DFT results

DFT (PBEsol) predicts that rhombohedral SrCu6F8 (space group #148) has a formation energy of -1.51 eV per atom. PBEsol+D3 gives ZnSb2Te (space group R3m) a formation energy of -0.08 eV per atom. rMS-RPBEl gives monoclinic Ru7Si2O12 (space group #15) a formation energy of -0.69 eV per atom. vdW-DF2 predicts that trigonal Ni2AuCuIn2 (space group #156) (remark: doubtful: it includes the strain energy of another functional's geometry) has a formation energy of 0.21 eV per atom. r2SCAN+D3(BJ) gives C6H8N2O2Te (space group P21/c) (remark: doubtful: it includes the strain energy of another functional's geometry) a formation energy of -0.16 eV per atom. vdW-DF-cx gives fluorite-type SnO2 (remark: doubtful: it includes the strain energy of another functional's geometry) a formation energy of -1.68 eV per atom. In experiments on SnO2 (tetragonal, P42/mnm), the formation enthalpy is -577.6 kJ/mol, or -1.995 eV/atom (298.15 K). DFT (r2SCAN) predicts that orthorhombic Mg2PtPd3 (space group #65) has a formation energy of -0.60 eV per atom. rMS-RPBEl gives hexagonal PuGe2 (space group #191) (remark: not the ground state) a formation energy of -0.45 eV per atom. PET-OMat-S (machine-learned potential) gives tetragonal CrPt4NiP (space group #123) a formation energy of -0.30 eV per atom. DFT (r2SCAN) predicts that orthorhombic InSnBi (space group #70) (remark: doubtful: it includes the strain energy of another functional's geometry) has a formation energy of 0.16 eV per atom. DFT (PBEsol) predicts that orthorhombic Sr2Pd3Ag4 (space group #69) has a formation energy of -0.35 eV per atom. MACE-MPA-0 (machine-learned potential) predicts that orthorhombic AgPSe (space group #62) has a formation energy of -0.07 eV per atom. DFT (PBEsol) predicts that Os2Co3Ge (space group P-3m1) has a formation energy of 0.16 eV per atom. r2SCAN+rVV10 predicts that CrAg3 (space group Pm-3m) has a formation energy of 0.17 eV per atom. hybrid DFT (HSE06) predicts that Ag2Se3 (space group Immm) (remark: doubtful: it includes the strain energy of another functional's geometry) has a formation energy of 0.12 eV per atom. PET-OMAD-S (machine-learned potential) gives tetragonal Zr4HfC4 (space group #87) a formation energy of -0.89 eV per atom. MS1 gives tetragonal Mg4In3Cd (space group #123) a formation energy of -0.16 eV per atom. SevenNet-l3i5 (machine-learned potential) gives orthorhombic Cu2HgSiO4 (space group #31) a formation energy of -1.16 eV per atom. DFT (r2SCAN) predicts that monoclinic Sc4GaSeS2 (space group #10) has a formation energy of -1.69 eV per atom. r2SCAN-L gives trigonal V2Pt3S4Se6 (space group #156) (remark: doubtful: it includes the strain energy of another functional's geometry) a formation energy of -0.56 eV per atom. r2SCAN+D3(BJ) predicts that triclinic C7H7NO3Se (space group #2) has a formation energy of -0.12 eV per atom. PET-OMat-S (machine-learned potential) gives cubic Cs2NaCoC6N6 (space group #225) a formation energy of -0.26 eV per atom. AM05 predicts that trigonal Mn3Fe2Ni (space group #156) (remark: doubtful: it includes the strain energy of another functional's geometry) has a formation energy of 0.47 eV per atom. r2SCAN-L predicts that monoclinic Na4Y2ScInTe8 (space group #12) (remark: doubtful: it includes the strain energy of another functional's geometry) has a formation energy of -1.26 eV per atom.